Computed values

crystal  system  theory  remark  reaction enthalpy at 298 K [kJ/mol]
gas-phase reaction HfCpCl3 + Si(OSiH3)3 → HfCpCl2 + SiCl(OSiH3)3  second reactant: a molecular model of an E′ centre, which is a threefold Si with an unpaired electron; surface modeled: silica  PBE0-D3(BJ)//ωB97X-D3(BJ)  not checked against measurements; strong spin-orbit coupling is left out  -9.3